First-principles data

compound	space group	case	functional	result
(110) ordered Cd₀.₅Zn₀.₅S surface	Pmn2₁, #31	3.4 Å film	HSE06 hybrid DFT	surface energy 0.27 J/m²
Zr2TiO6	P42/mnm	(101) surface, 8.5 Å film	SevenNet-l3i5+D3(BJ) (machine-learned potential)	surface energy 1.21 J/m²
MoPt6Ni5	Cmmm	neutral Pt-on-Ni antisite (site 3 of 3), 36-atom cell, from the pure elements	r2SCAN+rVV10	formation energy 0.22 eV
Ta₄Nb₄Mo	-	(110)-cut slab, about 14 Å thick (on the ordered crystal's own axes), with V for the outermost Nb	DFT (PBEsol)	work function 4.55 eV